{"formula": "pyridine adsorbed on bare Si(111), with adatoms and rest atoms (2×2)", "case": "coverage 0.65 per nm², intact", "xc": "r2SCAN+rVV10", "vacuum energy level shift on adsorption [eV]": -0.37}